DFT results

columbium carbide [No. 225], Ru diffusion by exchange with a vacancy, C-site substitutional–vacancy pair, vacancy also on the C site
functional: r²SCAN
remark: this method missed its lab check
activation energy of diffusion at a fixed vacancy concentration: 2.45 eV

neutral B atom interacting with a neutral Ni atom in vacuum, lowest-energy state found, zero impact parameter, as a function of c.m. collision energy
functional: scalar-relativistic CCSD(T)
remark: not checked against measurements
distance of closest approach (at 1000 eV): 0.3177 Å
distance of closest approach (at 3000 eV): 0.1959 Å

hydrogen interstitial defect in a-In-Ga-O, In/Ga = 1/2, mean across samples
functional: DD-PBE0
remark: a learned potential made the glass; not checked against measurements
transition level below conduction band (+1/-1, between each charge's most stable site, counting only the hydride at -1): -0.30 eV
transition level below conduction band (+1/-1, between each charge's most stable site): -0.02 eV

gaseous SeH(NCO), name: hydrido(isocyanato)selenium
functional: ωB97M-V without VV10//ωB97X-D3(BJ)
dipole moment: 2.43 D